DFT results

## antimony triselenide, substitutional S impurity at the Se site (SSe) (site 1 of 2) in a sheet, 1 of 18 replaced
HSE results
remark: doubtful: it includes the strain energy of another functional's geometry
ΔE$_{sub}$: -0.01 eV

## Tl3TiOF5 (space group P1), neutral Tl vacancy (site 3 of 3), 30-atom cell
DD-RSH-CAM results
computed ε(lowest unoccupied) − ε(highest occupied): 3.172 eV
net spin magnetization integrated over the cell: 1 μ_B
maximum atom-resolved spin moment: 0.318 μ_B

## trigonal PbSeTeZn (space group P3m1), two-dimensional crystal, thickness 1 layer
r2SCAN+D3(BJ) results
cleavage energy: 0.34 J/m^2

## monoclinic ordered Cd$_{0.25}$Zn$_{0.75}$S (010) surface (space group Cm), film 7.7 angstroms in thickness
GGA-PBEsol results
E$_{vac}$ − E$_{CBM}$: 3.76 eV

## orthorhombic Cu$_{4}$LiNi$_{7}$ (space group Pmm2)
HSE results
computed VBM–CBM gap: 0.00 eV

## tetragonal Ge$_{2}$Ni$_{2}$PdPt (space group P4mm), substitutional Au impurity at the Pd site (AuPd), 1 of 4 replaced
MACE-MPA-0 (machine-learned potential) results
ΔE$_{sub}$: 1.20 eV

## RbTlCdSe2 (space group C2/m), P substituting for Se (3-fold site), 1 in 12
PET-OMat-S (machine-learned potential) results
ΔE$_{sub}$: 2.17 eV

## hexagonal As$_{7}$Ni$_{12}$Yb$_{2}$ (space group P$\bar{6}$), substitutional Co impurity at the Ni site (CoNi) (9-fold site), x_Co = 8.33%
GGA-PBEsol results
density of states within about 0.4 eV of the Fermi energy: 1.264 states/eV per atom

## orthorhombic Ni$_{3}$RuSi$_{8}$ (space group Fmmm)
optB88-vdW results
density of states within about 0.4 eV of the Fermi energy: 0.228 states/eV per atom

## orthorhombic CSTi$_{3}$ (space group Cmcm), neutral C-site vacancy (VC), supercell of 30 atoms
r2SCAN+D3(BJ)-ATM results
density of states within about 0.4 eV of the Fermi energy: 0.478 states/eV per atom

## orthorhombic Ag$_{4}$Au$_{2}$In$_{3}$Sn (space group Amm2)
r²SCAN results
density of states within about 0.4 eV of the Fermi energy: 0.285 states/eV per atom

## tetragonal Pd$_{6}$ZnZr (space group P4/mmm), neutral Pd antisite on the Zn site (PdZn), supercell of 32 atoms
r2SCAN+rVV10 results
density of states within about 0.4 eV of the Fermi energy: 0.626 states/eV per atom

## HgGa4P4Se (space group R3m), (11-20) surface, 7.8 Å film
HSE results
mean nearest-neighbour distance: 2.356 Å
geometric slab thickness excluding atomic radii: 6.918 Å
minimum interatomic distance: 2.322 Å

## monoclinic Ga$_{4}$S$_{3}$Se$_{5}$Zn$_{2}$ (space group Pm)
rev-vdW-DF2 results
volumetric mass density: 4.765 g/cm3
mean nearest-neighbour distance: 2.394 Å
a: 6.613 Å
lattice parameter b: 3.819 Å
unit cell dimension c: 12.63 Å
lattice parameter β (conventional cell): 100.3 degrees

## Y6Zn5Sn (space group Immm)
SevenNet-l3i5 (machine-learned potential) results
formation energy per atom: -0.45 eV atom⁻¹

## monoclinic As$_{3}$In$_{4}$N (space group P2$_{1}$), neutral As-site vacancy (VAs) (site 1 of 3), supercell of 32 atoms
HSE results
computed width of the largest electronic gap close to E$_{F}$: 0.205 eV
computed ε(lowest unoccupied) − ε(highest occupied): 0.000 eV

## cubic barium zirconate, substitutional Cr impurity at the Zr site (CrZr), 1 of 8 replaced
r2SCAN+rVV10 results
ΔE$_{sub}$: 5.58 eV

## rhombohedral NbNi$_{5}$Sn$_{5}$Zr$_{4}$ (space group R3m), substitutional Al impurity at the Sn site (AlSn) (site 5 of 5), 1 of 15 replaced
GGA-PBEsol results
ΔE$_{sub}$: 0.31 eV

## tetragonal InIrY$_{2}$ (110) surface (space group P4/mmm), film 7.3 angstroms in thickness
HISS results
workfunction: 3.67 eV

## orthorhombic copper germanium sulfide (space group Cmc2$_{1}$)
OFR2 results
remark: doubtful
hole effective mass (harmonic mean over directions): 0.948 m_0

## monoclinic Cl$_{6}$HgPt (space group C2/m)
SCAN+rVV10 results
formation energy per atom: -0.69 eV atom⁻¹

## monoclinic CrS$_{6}$Ta$_{2}$ (space group C2/m)
GGA-PBEsol results
net magnetic moment μ: 0.28 Bohr magnetons per atom

## V5Mo4 (space group I4/mmm), (110) surface, 6.4 Å film
optPBE-vdW results
remark: doubtful: it includes the strain energy of another functional's geometry
surface energy per unit area: 2.82 J/m^2

## monoclinic Ni$_{3}$Pt (010) surface (space group C2/m), film 7.8 angstroms in thickness
mBEEF results
computed VBM–CBM gap: 0.00 eV